Simulation summary

Sc4InSnC2 (space group P-6m2), Ta substituting for Sc (site 1 of 2), 1 in 16 by DFT-PBEsol (remark: doubtful) -> energy of substitution -0.12 eV
normal spinel MgAl2O4, manganese dopant on an aluminum site, site fraction 1/16 by DFT (r2SCAN) -> energy of substitution 3.56 eV
Sb2AsS2 (space group C2/m), rhodium dopant on an antimony site (3-fold site), site fraction 1/12 by HSE06+D3(BJ) (remark: doubtful: it includes the strain energy of another functional's geometry) -> energy of substitution 0.23 eV
MAX-phase Ta2GaC, antimony dopant on a gallium site, site fraction 1/8 by BEEF-vdW (remark: doubtful: it includes the strain energy of another functional's geometry) -> energy of substitution 1.15 eV
Mg2CdZnO4 (space group P3m1), nitrogen dopant on an oxygen site (next to 1 Cd and 3 Zn), site fraction 1/16 by hybrid DFT (HSE06) (remark: doubtful: it includes the strain energy of another functional's geometry) -> energy of substitution 5.43 eV
CdHgZnS3 (space group P2_1), indium dopant on a mercury site, site fraction 1/6 by DFT-PBEsol -> energy of substitution -0.02 eV
ZnO (space group P3m1), cadmium dopant on a zinc site (site 4 of 5), site fraction 1/15 by DFT (r2SCAN) -> energy of substitution 1.11 eV
Ba3Mn2WO9 (space group P-3m1), magnesium dopant on a manganese site, site fraction 1/4 by r2SCAN+rVV10 -> energy of substitution -1.58 eV
Heusler MnCo2Si (space group Fm-3m), arsenic dopant on a manganese site, site fraction 1/8 by DFT (r2SCAN) -> energy of substitution 1.72 eV
Ba3AlO5 (space group I4/mcm), zinc dopant on an aluminum site, site fraction 1/8 by vdW-DF-cx (remark: doubtful: it includes the strain energy of another functional's geometry) -> energy of substitution 5.66 eV
Pb8Sn2Se5Te5 (space group P1), antimony dopant on a tellurium site (site 2 of 5), site fraction 1/10 by hybrid DFT (HSE06) (remark: doubtful: it includes the strain energy of another functional's geometry) -> energy of substitution 1.53 eV
SrCaSn2Te4 (space group P2/m), bismuth dopant on a tin site (site 1 of 2), site fraction 1/8 by hybrid DFT (HSE06) (remark: doubtful: it includes the strain energy of another functional's geometry) -> energy of substitution 1.32 eV
Sc2Ni5Cu5 (space group Pmmm), Ti substituting for Sc (next to 10 Cu and 8 Ni), 1 in 4 by MACE-MPA-0 (machine-learned potential) -> energy of substitution 1.24 eV
Ba2Au3Zn4Sn (space group C222), Cu substituting for Zn (site 2 of 3), 1 in 12 by rev-vdW-DF2 (remark: doubtful: it includes the strain energy of another functional's geometry) -> energy of substitution 0.53 eV
Ca4Al6O13 (space group I-43m), Rh substituting for Al, 1 in 12 by DFT (r2SCAN) -> energy of substitution 8.48 eV
WMo2Al (space group P4_2/mmc), rhenium dopant on a tungsten site, site fraction 1/8 by optB88-vdW (remark: doubtful: it includes the strain energy of another functional's geometry) -> energy of substitution -0.20 eV
HfSnS3Se (space group P-1), nitrogen dopant on a sulfur site (site 1 of 3), site fraction 1/12 by r2SCAN+rVV10 -> energy of substitution 2.98 eV
HfPtSi (space group Pnma), zirconium dopant on a hafnium site, site fraction 1/8 by vdW-DF3-opt1 (remark: doubtful: it includes the strain energy of another functional's geometry) -> energy of substitution -0.21 eV
NbMoS2Se2 (space group Pm), arsenic dopant on a selenium site (site 4 of 4), site fraction 1/8 by DFT (r2SCAN) (remark: doubtful: it includes the strain energy of another functional's geometry) -> energy of substitution 1.75 eV
In3Ga3S2Te4 (space group Cm), P substituting for S (site 1 of 2), 1 in 6 by HSE06+D3(BJ) (remark: doubtful) -> energy of substitution 2.02 eV
TaSi3C4 (space group Amm2), Sc substituting for Ta, 1 in 4 by MACE-MPA-0 (machine-learned potential) -> energy of substitution -0.91 eV
Ga2SSeTe (space group Cm), Cl substituting for S, 1 in 6 by DFT (LDA) (remark: doubtful: it includes the strain energy of another functional's geometry) -> energy of substitution 0.68 eV
WTe2, bismuth dopant on a tellurium site in a sheet, site fraction 1/24 by DFT-PBEsol (remark: doubtful) -> energy of substitution 1.58 eV
NaRuBi2O6 (space group R3), N substituting for O (3-fold site), 1 in 18 by DFT (r2SCAN) -> energy of substitution 3.19 eV